First-principles data

an isolated pair of neutral He and Tl atoms, lowest electronic state found, relative to the separate atoms | scalar-relativistic Hartree-Fock (remark: not checked against measurements; lacks spin-orbit coupling, which matters here) | interaction energy (0.6 Å apart): 163.8 eV | interaction energy (0.7 Å apart): 100.6 eV | interaction energy (0.8 Å apart): 64.58 eV | interaction energy (0.9 Å apart): 42.50 eV | interaction energy (1 Å apart): 28.19 eV | interaction energy (1.1 Å apart): 18.91 eV
a-SiO2 (4.1 Si-CH3/nm²), etch step (*O)3Si(CH3) + HF(g) → (*O)2SiF(CH3) + *OH (HF breaking the Si-O back bond), four-coordinate Si site, Si-O = 1.61/1.64/1.66 Å and Si-C = 1.84 Å in the initial state, 1.66 Å bond dissociates, 1.45 nm² periodic cell | r²SCAN+rVV10 (remark: may include the release of crowding strain; one patch of a glass that a learned potential made; one site of one small amorphous model) | change in the cell's outward dipole (with the products adsorbed, from the surface before the step): -0.04 e Å
SiH2* → SiH* + H* on Ru(10-11) | harmonic transition-state theory on optB88-vdW//rev-vdW-DF2 (remark: the same calculation in rev-vdW-DF2 missed its lab check on barriers) | log10 of the forward rate constant in s⁻¹ (200 °C): 13.0 | log10 of the forward rate constant in s⁻¹ (300 °C): 13.1 | log10 of the forward rate constant in s⁻¹ (400 °C): 13.1 | log10 of the backward rate constant in s⁻¹ (300 °C, per site at unit coverages): 6.1
ion-pair dissociation of gaseous YS into Y⁺ and S⁻ by electron impact | ωB97M-V//ωB97X-D3(BJ) (remark: not checked against measurements; a ground state's spin is unsure; spin-contaminated) | thermochemical threshold energy at 0 K: 9.17 eV
bare, unpassivated NiSi(010) (space group No. 62, Pnma setting, b shortest), reacted RuO4 (split into O3Ru (on Ni and Si) and O (on Si)), surface concentration Γ = 0.89 nm⁻² | r²SCAN on r²SCAN+rVV10 geometries (remark: the thin slab distorts; the surface is metastable, as it has a lower form; other products may be lower) | work function with the adsorbate: 5.41 eV
amorphous HfO2 with 6.7 OH/nm², reaction O-[C5H13O2Si]* + Hf(OtBu)4 → O-Hf(OtBu)3* + [C5H13O2Si]OtBu* (Hf(OtBu)4 = tetrakis(tert-butoxo)hafnium) at a full inhibitor layer of trimethoxy(propyl)silane (bound by Si(nPr)(OMe)3 + H* → SiC5H13O2* + CH4O; 2.5 per nm²), less one molecule per cell,, lateral cell area: 1.19 nm² | rev-vdW-DF2//r²SCAN+rVV10 (remark: not checked against measurements; one patch of a glass that a learned potential made) | reaction energy (from the separated reactants to the adsorbed products): 0.97 eV
Ir–Tl pair (neutral atoms, isolated), energies in the center-of-mass system, classical scattering by the repulsive branch of the lowest state identified | scalar-relativistic LDA (remark: not checked against measurements) | momentum-transfer cross section (at 100 eV): 5.85 Å² | momentum-transfer cross section (at 300 eV): 3.93 Å² | momentum-transfer cross section (at 1000 eV): 2.33 Å² | momentum-transfer cross section (at 3000 eV): 1.36 Å²
amorphous 1:3:6 indium-gallium-zinc oxide, O atom (bonded to 2 In and 1 Ga; 3.61 Å from the defect) at interstitial H (charge -1; as a hydroxyl; nearest metals Zn at 2.5 Å, Zn at 2.6 Å, In at 2.7 Å, Ga at 3.0 Å and Zn at 3.0 Å) | LAK on r²SCAN geometries (remark: such values missed their lab check; a learned potential made the glass; it may ionize in a larger cell; metals trap two of the electrons, and in HSE06 such forms are almost never as stable as charge +1; includes a lasting rearrangement of the glass) | quadrupole coupling C_Q of ¹⁷O: 5.19 MHz